Compound	Space group	Case	Functional	Remark	Semilocal IP [eV]	E_vac − E_CBM (semilocal DFT) [eV]	lab value
Rb3Ho2I9	P63/m	(10-10) surface	r²SCAN+rVV10	4f levels left out	5.63	2.28	-
(001)-oriented monoclinic LiZn8GaSe2S8 surface	P2/m, #10	-	r²SCAN+rVV10	-	6.38	4.40	-
(001)-oriented tetragonal Ra2Ba2O(O2)3 surface	P4/nmm, #129	-	r2SCAN	-	3.68	1.48	-
(001)-oriented triclinic Ca3As2S6 surface	P-1, #2	against: CdTe	r²SCAN+rVV10	-	5.80	3.53	-
(010)-oriented orthorhombic Ni4(Se2O7)(SeO4)3 surface	Amm2, #38	-	r²SCAN+U+rVV10	-	8.93	5.93	-
(131)-oriented monoclinic Li3YIn2S6 surface	C2/m, #12	atoms: as cut, against: water	r²SCAN+rVV10	-	5.22	2.89	-
(011)-oriented orthorhombic Zn2AsI surface	Pna2_1, #33	against: water	r²SCAN+rVV10	-	5.46	3.60	-
WMo2Se2S12	P312	(0001) surface, against: water	r²SCAN+rVV10	-	5.88	4.18	-
(110)-oriented monoclinic RbMgSiTe3 surface	C2/m, #12	-	r²SCAN+rVV10	-	4.95	2.71	-
(110)-oriented cubic Cs2AgScF6 surface	Fm-3m, #225	against: InP	r²SCAN+rVV10	about 1.6 eV less on a face of like energy	6.30	2.09	-
In2O3	P-3	(0001) surface	r²SCAN+rVV10	-	8.15	6.75	In2O3 (Ia-3): ionisation energy 8.15 eV, electron affinity 4.5 eV
(10-10)-oriented hexagonal SiC surface	P6_3mc, #186	against: water	r²SCAN+rVV10	-	5.91	3.19	SiC (cubic, F-43m): ionisation energy 7 eV (photoemission threshold); SiC (phase not stated): electron affinity 4 eV
(001)-oriented triclinic Pr2Si2O7 surface	P-1, #2	against: SiC	r2SCAN	4f levels left out	6.95	1.66	-
(0001)-oriented rhombohedral Sr3(AsO4)2 surface	R-3m, #166	-	r²SCAN+rVV10	about 2.1 eV more on a face of like energy	4.94	-0.11	-
berlinite (AlPO4)	P3121	(01-12) surface	r²SCAN+rVV10	-	8.25	1.71	-
(001)-oriented orthorhombic ZnAuF7 surface	Pmma, #51	-	r²SCAN+rVV10	-	9.91	8.35	-
(100)-oriented rock-salt BaTe surface	-	atoms: as cut	r²SCAN+rVV10	-	4.37	2.45	BaTe (cubic, Fm-3m): ionisation energy 4.8 eV (298 K, photoelectric threshold), electron affinity 1.43 eV (298 K)
(001)-oriented monoclinic KMg2InO4 surface	P2/m, #10	-	r²SCAN+rVV10	about 3.5 eV more on a face of like energy	1.12	-2.17	-
(010)-oriented orthorhombic WSiS4 surface	Pca2_1, #29	against: water	r²SCAN+rVV10	-	5.80	3.77	-
(001)-oriented monoclinic In2P2Se3S5 surface	P2_1, #4	-	r²SCAN+rVV10	about 0.4 eV less on a face of like energy	6.58	4.37	-
Li6LuN3	R-3m	(01-12) surface	r2SCAN	-	2.57	1.59	-
Al2UO6	P-31m	(11-22) surface	r2SCAN	-	7.67	6.02	-
(0001)-oriented rhombohedral ordered Sn0.75Ge0.25S2 surface	R-3m, #166	-	r²SCAN+rVV10	-	6.87	5.92	-
NaB3O5	Pna21	(110) surface	r²SCAN+rVV10	about 0.5 eV less on a face of like energy; a learned potential puts a cut that couldn't be used 0.20 J/m² lower	7.64	0.84	-
(100)-oriented monoclinic PbGaF7 surface	P2_1, #4	-	r²SCAN+rVV10	-	11.53	9.35	-
Cd7PdCl12F6	P312	(0001) surface	r²SCAN+rVV10	-	8.09	6.12	-
Sr2CaONF	Pnma	(001) surface	r2SCAN	-	2.47	0.17	-
(001)-oriented monoclinic (H3O)Cd(HCl)I2Cl surface	C2/m, #12	-	r²SCAN+rVV10	-	8.59	6.03	-
(01-2)-oriented triclinic Sc4Cr5Re2O28 surface	P1, #1	-	r²SCAN+rVV10	from the mean of two faces 0.3 eV apart; the crystal distorts in a learned potential	8.73	6.17	-
(10-14)-oriented rhombohedral NiNb3F18 surface	R32, #155	-	r²SCAN+rVV10	about 0.5 eV more on a face of like energy	10.07	9.06	-
(001)-oriented triclinic Hg2OCl2 surface	P-1, #2	-	r²SCAN+rVV10	-	7.61	5.83	-
(0001)-oriented rhombohedral In2SiB6O12 surface	R-3, #148	-	r2SCAN	-	5.60	1.68	-